Calculated properties

Q: What does DFT (r2SCAN) give for HfPd6Ti5 (space group Cmmm)?
A: The magnetic moment is 0.03 μB per atom.

Q: What does DFT (r2SCAN) give for CCe2N4 (space group P-3m1)?
A: The E_form is -1.24 eV atom⁻¹.

Task: estimate the r2SCAN+U result for CeEu2O6Ta (space group P21/c).
Answer: valence band edge splitting ΔEv between spin channels 3.83 eV and absolute difference between majority- and minority-spin CBM energies 0.01 eV

Task: estimate the DFT (r2SCAN) result for Al3HfIr2NiSc2 (space group Amm2).
Answer: volume per atom 16.5 A^3/atom

Q: What does r2SCAN+rVV10 give for Rb2TcCl6 (space group Fm-3m)?
A: The abs(CQ) for Tc is 0.027 MHz, the highest pure quadrupole resonance frequency of technetium is 0.005 MHz, the Vzz at the Cl nucleus is 14.1 ×10²¹ V/m², the EFG asymmetry (Cl) is 0.01, the abs(CQ) for Cl is 27.9 MHz and the highest pure quadrupole resonance frequency of chlorine is 14.0 MHz.

Task: estimate the DFT (r2SCAN) result for NdTmS3 (space group P21/m).
Answer: average Bader volume of Nd 18.6 Å³, average Bader volume of Tm 14.3 Å³ and average Bader volume of S 26.9 Å³

Task: estimate the DFT (r2SCAN) result for FeCo5 (space group P-3m1).
Answer: average Bader charge of Fe 0.26 e and average Bader charge of Co -0.05 e

Q: What does r2SCAN shifted to the HSE06 gap+SOC give for BaBiLaO4 (space group Imma)?
A: The E_onset (direct absorption, α = 1/μm) is 3.33 eV, the calculated absorption threshold measured from the band-gap energy is 0.64 eV, the E_onset (direct absorption, α = 10/μm) is 3.58 eV, the direct absorption coefficient at 589 nm is 0.00 per μm and the ideal solar cell efficiency for a 0.5 μm thick absorber with direct absorption only is 2.4 %.

Q: What does DFT (r2SCAN) give for Cr4LiNiSe8 (space group F-43m)?
A: The average Bader volume of Li is 3.5 Å³, the average Bader volume of Ni is 14.7 Å³, the average Bader volume of Cr is 10.6 Å³ and the average Bader volume of Se is 27.9 Å³.

Task: estimate the DFT (r2SCAN) result for Co5Se8 (space group F-43m) (remark: metallic, and in good metals electrons carry most of the heat).
Answer: ratio of bulk modulus to shear modulus 2.17, vl 4.20 km/s, shear sound velocity 2.25 km/s, Debye velocity 2.51 km/s, Debye temperature 282 K and minimum lattice thermal conductivity 0.69 W/mK

Task: estimate the r2SCAN+rVV10 result for NbRb3S4 (space group Pnma).
Answer: modulus of elasticity in shear 8.8 GPa, Young's modulus 23.0 GPa, Poisson ratio (ν) 0.31, mass density 3.15 g/cc, bulk modulus B 19.8 GPa and A^U 0.19

Task: estimate the DFT (r2SCAN) result for Ba2In6Sn (space group P-3m1).
Answer: ħω_p (intraband, unscreened) 3.76 eV, lowest principal unscreened plasma frequency 2.91 eV, lowest bulk plasmon energy 10.66 eV, −ε1/ε2 at 633 nm 0.51, fraction of incident sunlight absorbed by an opaque specimen 33 % and visible light transmittance of a 10 nm film 22 %

Measurements on Al5Ho3O12 (Ia-3d) find a density of 6.3 g/cm³ (garnet).
Task: estimate the DFT (r2SCAN) result for Al5Ho3O12 garnet (remark: 4f levels left out).
Answer: E_above_hull 0.0 meV/atom and mass density 6.38 g/cc

Q: What does DFT (r2SCAN) give for Ag2Mg2Y (space group I4/mmm)?
A: The E_form is -0.20 eV atom⁻¹.

Task: estimate the DFT (r2SCAN) result for La2RuZn2 (space group C2/m).
Answer: C44 18.0 GPa, C55 22.7 GPa, C66 7.8 GPa, C15 3.1 GPa, C25 2.7 GPa and C35 10.2 GPa

Q: What does r2SCAN shifted to the HSE06 gap give for O7Si2SrZr (space group C2)?
A: The nc(589 nm) is 1.73, the b-axis refractive index at 589 nm is 1.77 and the refractive index along a* (λ = 589 nm) is 1.78.